First-principles data

| Crystal | System | Functional | Remark | O K-edge XANES peak energy (peak 5 of 5) [eV] |
|---|---|---|---|---|
| amorphous indium gallium zinc oxide with an atomic ratio of In:Ga:Zn = 3:2:1 | O atom (neighbours Ga at 1.82 Å (which has 4 O), In at 2.13 Å (6 O), In at 2.19 Å (6 O); 3.36 Å from the defect) at an O vacancy (charge +2; the missing O was bonded to 1 In and 2 Ga; nearest metals In at 2.3 Å, Ga at 2.3 Å, Ga at 2.4 Å, In at 2.9 Å and In at 3.4 Å), spectrum broadened by 1 eV, photon energies calibrated using the experimental ZnO peak | LAK with a full core hole on r2SCAN geometries | such values missed their lab check; a learned potential made the glass; includes a lasting rearrangement of the glass | 544.4 |
| indium zinc oxide (amorphous, 1 In per 2 Zn) | O atom (neighbours In at 2.04 Å (which has 5 O), Zn at 2.06 Å (5 O), Zn at 2.12 Å (4 O), In at 2.13 Å (5 O)), non-defective cell, melt-quench realization 2, spectrum broadened by 1 eV, photon energies calibrated using the experimental ZnO peak | LAK with a full core hole on r2SCAN geometries | such values missed their lab check; a learned potential made the glass | 545.7 |